According to r²SCAN+rVV10, Br8CsInPb2 (P-1) has a mean Bader atomic volume of cesium of 38.8 Å3, a mean Bader atomic volume of lead of 26.2 Å3, a mean Bader atomic volume of indium of 14.9 Å3 and a mean Bader atomic volume of bromine of 38.2 Å3. At the r2SCAN level, Ca6NbO8 (Fm-3m) shows a mean Bader atomic volume of calcium of 11.9 Å3, a mean Bader atomic volume of niobium of 10.4 Å3 and a mean Bader atomic volume of oxygen of 16.4 Å3. According to r²SCAN+rVV10, C18H13BF2N2O3 (P-1) has a mean Bader atomic volume of carbon of 9.9 Å3, a mean Bader atomic volume of hydrogen of 5.9 Å3, a mean Bader atomic volume of boron of 1.2 Å3, a mean Bader atomic volume of oxygen of 17.1 Å3, a mean Bader atomic volume of nitrogen of 12.0 Å3 and a mean Bader atomic volume of fluorine of 15.4 Å3. At the r2SCAN level, BiIn7Sn5 (Cm) shows a mean Bader atomic volume of indium of 26.5 Å3, a mean Bader atomic volume of tin of 29.5 Å3 and a mean Bader atomic volume of bismuth of 33.7 Å3. At the r2SCAN level, La4NiRh (P21/m) shows a mean Bader atomic volume of lanthanum of 28.4 Å3, a mean Bader atomic volume of nickel of 27.2 Å3 and a mean Bader atomic volume of rhodium of 31.9 Å3. At the r²SCAN+U+rVV10 level, Cl6MoRb2Tl (P21/m) shows a mean Bader atomic volume of rubidium of 28.4 Å3, a mean Bader atomic volume of thallium of 31.3 Å3, a mean Bader atomic volume of molybdenum of 14.0 Å3 and a mean Bader atomic volume of chlorine of 31.1 Å3. At the r2SCAN level, AlHfRu2 (P4/mmm) shows a mean Bader atomic volume of ruthenium of 20.9 Å3, a mean Bader atomic volume of hafnium of 11.9 Å3 and a mean Bader atomic volume of aluminum of 6.7 Å3. At the r2SCAN level, CuGaMg2 (Cmcm) shows a mean Bader atomic volume of magnesium of 6.8 Å3, a mean Bader atomic volume of copper of 22.5 Å3 and a mean Bader atomic volume of gallium of 32.7 Å3. At the r2SCAN level, Co5InAl4 (P4/mmm) shows a mean Bader atomic volume of cobalt of 17.0 Å3, a mean Bader atomic volume of indium of 15.5 Å3 and a mean Bader atomic volume of aluminum of 5.2 Å3. At the r2SCAN level, CoCu2La6 (P21/c) shows a mean Bader atomic volume of lanthanum of 30.8 Å3, a mean Bader atomic volume of cobalt of 22.8 Å3 and a mean Bader atomic volume of copper of 30.5 Å3. According to r2SCAN, AlBa4O8Sb (Cmmm) has a mean Bader atomic volume of barium of 23.0 Å3, a mean Bader atomic volume of aluminum of 3.5 Å3, a mean Bader atomic volume of antimony of 8.8 Å3 and a mean Bader atomic volume of oxygen of 13.8 Å3. According to r2SCAN, FePt9Ti2 (P4/mmm) has a mean Bader atomic volume of titanium of 8.7 Å3, a mean Bader atomic volume of iron of 9.8 Å3 and a mean Bader atomic volume of platinum of 16.9 Å3. At the r2SCAN level, AcCr2O8Rb (P-3m1) shows a mean Bader atomic volume of rubidium of 27.2 Å3, a mean Bader atomic volume of chromium of 7.4 Å3, a mean Bader atomic volume of actinium of 23.7 Å3 and a mean Bader atomic volume of oxygen of 19.6 Å3. At the r2SCAN level, Ru5Si4W (P4/mmm) shows a mean Bader atomic volume of tungsten of 14.7 Å3, a mean Bader atomic volume of ruthenium of 15.2 Å3 and a mean Bader atomic volume of silicon of 9.3 Å3. At the r2SCAN level, Sr2Au3ZnAl4 (P-4m2) shows a mean Bader atomic volume of strontium of 18.7 Å3, a mean Bader atomic volume of gold of 35.4 Å3, a mean Bader atomic volume of zinc of 21.6 Å3 and a mean Bader atomic volume of aluminum of 11.4 Å3. According to r²SCAN+rVV10, C20H20Br2CuN4O4 (P-1) has a mean Bader atomic volume of nitrogen of 11.2 Å3, a mean Bader atomic volume of hydrogen of 6.0 Å3, a mean Bader atomic volume of copper of 12.5 Å3, a mean Bader atomic volume of carbon of 9.4 Å3, a mean Bader atomic volume of oxygen of 16.2 Å3 and a mean Bader atomic volume of bromine of 38.3 Å3. According to r²SCAN+rVV10, C10H16ClN (P21) has a mean Bader atomic volume of carbon of 10.6 Å3, a mean Bader atomic volume of hydrogen of 6.4 Å3, a mean Bader atomic volume of nitrogen of 10.7 Å3 and a mean Bader atomic volume of chlorine of 35.3 Å3. According to r2SCAN, Ag2Au3Mg4 (C2/m) has a mean Bader atomic volume of magnesium of 5.9 Å3, a mean Bader atomic volume of silver of 23.5 Å3 and a mean Bader atomic volume of gold of 29.2 Å3. At the r2SCAN level, NiPtRh2 (I-4m2) shows a mean Bader atomic volume of nickel of 10.1 Å3, a mean Bader atomic volume of rhodium of 13.8 Å3 and a mean Bader atomic volume of platinum of 16.1 Å3. According to r2SCAN, FeVZn (P3m1) has a mean Bader atomic volume of vanadium of 11.3 Å3, a mean Bader atomic volume of iron of 13.5 Å3 and a mean Bader atomic volume of zinc of 13.3 Å3. At the r2SCAN level, La2Pd3Ge5 (Ibam) shows a mean Bader atomic volume of lanthanum of 21.8 Å3, a mean Bader atomic volume of palladium of 19.8 Å3 and a mean Bader atomic volume of germanium of 18.5 Å3. At the r2SCAN level, Nb3TiV (P21/m) shows a mean Bader atomic volume of titanium of 12.4 Å3, a mean Bader atomic volume of niobium of 19.3 Å3 and a mean Bader atomic volume of vanadium of 15.3 Å3. At the r²SCAN+U+rVV10 level, CoRe2O8·4H2O (P-1) shows a mean Bader atomic volume of cobalt of 9.1 Å3, a mean Bader atomic volume of rhenium of 11.2 Å3, a mean Bader atomic volume of oxygen of 17.0 Å3 and a mean Bader atomic volume of hydrogen of 1.8 Å3. According to r2SCAN, AuGaPd2 (P4/mmm) has a mean Bader atomic volume of palladium of 15.8 Å3, a mean Bader atomic volume of gold of 18.3 Å3 and a mean Bader atomic volume of gallium of 11.1 Å3.